According to r²SCAN-D4//ωB97X-D3(BJ), the gas-phase dissociative electron attachment e⁻ + IrCp(CO)(PH3) → Ir(CO)(PH3) + Cp⁻ (remark: not checked against measurements) has a thermochemical threshold energy at 0 K of 2.14 eV.
According to r²SCAN-D4//ωB97X-D3(BJ), the electron-induced heterolytic cleavage GaCl$_{2}$(PH$_{3}$) → GaCl(PH$_{3}$)⁺ + Cl⁻ in the gas phase (remark: not checked against measurements) has a thermochemical threshold energy at 0 K of 7.13 eV.
At the ωB97M-V//ωB97X-D3(BJ) level, the gas-phase dissociative ionization e⁻ + BH(NEt2) → B(NEt2)⁺ + H + 2 e⁻ (remark: not checked against measurements) shows a thermochemical threshold energy at 0 K of 10.87 eV.
According to r²SCAN-D4//ωB97X-D3(BJ), the gas-phase dissociative ionization e⁻ + CH2C≡CH → CH2C⁺ + CH + 2 e⁻ (parent molecule: propargyl radical) (remark: not checked against measurements) has a thermochemical threshold energy at 0 K of 18.36 eV.
According to r²SCAN-D4//ωB97X-D3(BJ), the gas-phase dissociative ionization e⁻ + TiPhCl3 → TiCl3 + Ph⁺ + 2 e⁻ (remark: not checked against measurements) has a thermochemical threshold energy at 0 K of 10.95 eV.
At the CCSD(T)//ωB97X-D3(BJ) level, dissociative ionization of gas-phase IrCl₂Br₂ by electron impact to give IrClBr₂⁺ + Cl + 2e⁻ (remark: not checked against measurements; a ground state's spin is unsure) shows a thermochemical threshold energy at 0 K of 11.47 eV.
At the B2GP-PLYP-D3(BJ)//ωB97X-D3(BJ) level, the gas-phase dissociative electron attachment e⁻ + HfCp(NH2) → HfCp⁻ + NH2 (remark: not checked against measurements; spin-contaminated) shows a thermochemical threshold energy at 0 K of 4.24 eV.
At the PBE0-D3(BJ)//ωB97X-D3(BJ) level, the gas-phase dissociative electron attachment e⁻ + SiMe2(OH) → SiMe(OH) + CH3⁻ (remark: not checked against measurements) shows a thermochemical threshold energy at 0 K of 2.44 eV.
According to r²SCAN-D4//ωB97X-D3(BJ), the gas-phase dissociative electron attachment e⁻ + BCl2(acac) → BCl2⁻ + acac (acac: acetylacetonato) (remark: not checked against measurements) has a thermochemical threshold energy at 0 K of 4.40 eV.
At the CCSD(T)//ωB97X-D3(BJ) level, the Nb⁺ + F⁻ ion-pair channel in gas-phase electron–NbF collisions (remark: not checked against measurements; an atom's spin-orbit lowering may be too small) shows a thermochemical threshold energy at 0 K of 9.32 eV.
At the CCSD(T)//ωB97X-D3(BJ) level, the gas-phase dissociative electron attachment e⁻ + ZnEt → Zn + C2H5⁻ (remark: not checked against measurements) shows a thermochemical threshold energy at 0 K of 0.73 eV.
According to r²SCAN-D4//ωB97X-D3(BJ), the gas-phase dissociative electron attachment e⁻ + AlMe(OMe)2 → AlMe(OMe)⁻ + OCH3 (remark: not checked against measurements) has a thermochemical threshold energy at 0 K of 3.69 eV.
According to B2GP-PLYP-D3(BJ)//ωB97X-D3(BJ), the gas-phase dissociative electron attachment e⁻ + PdO2 → PdO + O⁻ (remark: not checked against measurements; a ground state's spin is unsure) has a thermochemical threshold energy at 0 K of 0.96 eV.
According to PBE0-D3(BJ)//ωB97X-D3(BJ), dissociative electron attachment to gas-phase MoO$_{2}$I yielding I⁻ and MoO$_{2}$ (remark: not checked against measurements) has a thermochemical threshold energy at 0 K of 0.23 eV.
At the CCSD(T)//ωB97X-D3(BJ) level, the gas-phase reaction e + GaCl$_{2}$(NH$_{2}$) → NH$_{2}$⁺ + GaCl$_{2}$ + 2e (remark: not checked against measurements) shows a thermochemical threshold energy at 0 K of 14.91 eV.
According to PBE0-D3(BJ)//ωB97X-D3(BJ), the reaction HONO(g) + e⁻ → NO⁺(g) + OH⁻(g) + e⁻ (parent molecule: nitrous acid) (remark: not checked against measurements) has a thermochemical threshold energy at 0 K of 10.08 eV.
According to r²SCAN-D4//ωB97X-D3(BJ), the gas-phase dissociative electron attachment e⁻ + GeMe3(OH) → GeMe3⁻ + OH (remark: not checked against measurements) has a thermochemical threshold energy at 0 K of 3.27 eV.
At the r²SCAN-D4//ωB97X-D3(BJ) level, the gas-phase dissociative electron attachment e⁻ + SiMe3(OCH2CF3) → SiMe3⁻ + OCH2CF3 (remark: not checked against measurements) shows a thermochemical threshold energy at 0 K of 4.14 eV.
At the r²SCAN-D4//ωB97X-D3(BJ) level, the gas-phase dissociative electron attachment e⁻ + Co(MeCp)H → Co(MeCp) + H⁻ (remark: not checked against measurements) shows a thermochemical threshold energy at 0 K of 2.40 eV.
At the CCSD(T)//ωB97X-D3(BJ) level, the W(NH$_{2}$)⁻ + NH$_{2}$ channel of dissociative attachment to W(NH$_{2}$)$_{2}$ in the gas phase (remark: not checked against measurements; a ground state's spin is unsure) shows a thermochemical threshold energy at 0 K of 3.29 eV.
At the B2GP-PLYP-D3(BJ)//ωB97X-D3(BJ) level, the gas-phase dissociative electron attachment e⁻ + Rh(Me-amd) → Rh + Me-amd⁻ (Me-amd: N,N'-dimethylacetamidinato) (remark: not checked against measurements; a ground state's spin is unsure; spin-contaminated; an atom's spin-orbit lowering may be too small) shows a thermochemical threshold energy at 0 K of 1.20 eV.
At the CCSD(T)//ωB97X-D3(BJ) level, the gas-phase electron-impact dissociative ionization ZrO + e⁻ → O⁺ + Zr + 2e⁻ (remark: not checked against measurements; some of this molecule's thresholds have a large triples correction; a ground state's spin is unsure; an atom's spin-orbit lowering may be too small) shows a thermochemical threshold energy at 0 K of 21.34 eV.
At the PBE0-D3(BJ)//ωB97X-D3(BJ) level, the gas-phase dissociative electron attachment e⁻ + La(SH) → La + SH⁻ (remark: not checked against measurements; an atom's spin-orbit lowering may be too small) shows a thermochemical threshold energy at 0 K of 1.62 eV.
According to r²SCAN-D4//ωB97X-D3(BJ), the electron-induced heterolytic cleavage ClF$_{3}$ → ClF$_{2}$⁺ + F⁻ in the gas phase (remark: not checked against measurements) has a thermochemical threshold energy at 0 K of 9.74 eV.
At the r²SCAN-D4//ωB97X-D3(BJ) level, the electron-induced heterolytic cleavage RuBr$_{2}$ → RuBr⁺ + Br⁻ in the gas phase (remark: not checked against measurements) shows a thermochemical threshold energy at 0 K of 8.24 eV.
At the PBE0-D3(BJ)//ωB97X-D3(BJ) level, the reaction FeO(OH)(g) + e⁻ → FeO⁺(g) + OH⁻(g) + e⁻ (remark: not checked against measurements; a ground state's spin is unsure) shows a thermochemical threshold energy at 0 K of 10.80 eV.
At the B2GP-PLYP-D3(BJ)//ωB97X-D3(BJ) level, the Ga(NCO)$_{2}$⁻ + NCO channel of dissociative attachment to Ga(NCO)$_{3}$ in the gas phase (remark: not checked against measurements) shows a thermochemical threshold energy at 0 K of 1.18 eV.
At the B2GP-PLYP-D3(BJ)//ωB97X-D3(BJ) level, the gas-phase dissociative electron attachment e⁻ + InMe(OH) → In(OH) + CH3⁻ (remark: not checked against measurements) shows a thermochemical threshold energy at 0 K of 0.60 eV.
According to B2GP-PLYP-D3(BJ)//ωB97X-D3(BJ), the gas-phase dissociative ionization e⁻ + PMe2(SMe) → PMe2⁺ + SMe + 2 e⁻ (remark: not checked against measurements) has a thermochemical threshold energy at 0 K of 10.71 eV.
According to CCSD(T)//ωB97X-D3(BJ), the gas-phase dissociative ionization e⁻ + Al(O)Me → AlMe⁺ + O + 2 e⁻ (remark: not checked against measurements) has a thermochemical threshold energy at 0 K of 13.05 eV.
According to ωB97M-V//ωB97X-D3(BJ), the gas-phase dissociative ionization e⁻ + HfF2(NMe2)2 → HfF(NMe2)2 + F⁺ + 2 e⁻ (remark: not checked against measurements) has a thermochemical threshold energy at 0 K of 24.44 eV.
According to PBE0-D3(BJ)//ωB97X-D3(BJ), the gas-phase dissociative electron attachment e⁻ + AlH2(OSiMe3) → AlH(OSiMe3) + H⁻ (remark: not checked against measurements) has a thermochemical threshold energy at 0 K of 2.78 eV.